the (0001) intermetallic MoAl5 surface (R-3c) (terminated by MoAl2 over 3 Al) was studied in r2SCAN meta-GGA, where its electron work function equals 4.22 eV.
Si on Mg's site in MgCdSi2P4 (I-4) was studied in r²SCAN with HSE06 band edges, where its zero-phonon transition energy for hole capture by the q = +1 defect equals 1.25 eV, its lattice relaxation energy for hole capture by the +1 charge state equals 0.35 eV, its ⟨ħω⟩ (h⁺ capture, initial q = +1) equals 36 meV, its lower limit of the Huang-Rhys parameter for hole capture at q = +1 equals 9.7, its crossing-point barrier for nonradiative multiphonon hole capture by the center in charge state +1 equals 0.59 eV and its PL peak position for radiative hole capture by the +1 charge state equals 0.90 eV.
Within r2SCAN meta-GGA, carbon incorporated on the oxygen sublattice next to fluorine incorporated on the oxygen sublattice in quartz (SiO2) (P3221) (remark: the host may rearrange around C_O–F_O(+3); C_O–F_O(+3) may not be converged) is found to have a metastable (2+/3+) triple donor level above the valence band of 0.30 eV.
Interstitial hafnium (Hf_i) diffusion in ZnTe (zinc telluride) (zinc-blende, 1+ charge state, unpaired electrons: 3) was studied in RPA+ on HSE06's orbitals (remark: The search reached its limit of time before it had tried every likely hop, so a lower path is likelier than usual; If the spin changes on the way, to 1 unpaired electrons, the barrier in r2SCAN could be as low as 0.99 eV; this method missed its lab check), where its Em (3D) equals 1.70 eV.
Interstitial Ba in BaMg5As4 (P-3m1) was studied in r²SCAN with HSE06 band edges (remark: further charges may be stable), where its (1+/2+) double donor level above the valence band equals 1.32 eV, its (1+/2+) double donor level below the conduction band equals 0.06 eV, its (0/1+) donor level above the valence band equals 1.37 eV and its (0/1+) donor level below the conduction band equals 0.02 eV.
GaVO4 (gallium vanadium oxide) (Cmcm) was studied in r2SCAN meta-GGA, where its first-neighbor distance r(V–O) equals 1.65 Å and its first-neighbor distance r(Ga–O) equals 1.96 Å.
A dilute Zr impurity in gupeiite (Fe3Si) was studied in r2SCAN meta-GGA (remark: it replaces Fe), where its ΔH_soln (at solute saturation) equals 2.26 eV, its relaxation volume ΔV_rel equals 7.3 Å³ per solute atom and its magnetic moment of the solute atom equals -0.3 μB.
Within r²SCAN+rVV10 with HSE06 band edges, the hydrogen vacancy in C16H17N3O4 (P-1) (Wyckoff site 2i, x = 0.19, y = 0.44, z = 0.7) (remark: further charges may be stable) is found to have an unpaired-electron count n_unp at a net charge of +1 of 0.00, an unpaired-electron count n_unp at a net charge of 0 of 1 and an unpaired-electron count n_unp at a net charge of -1 of 0.00.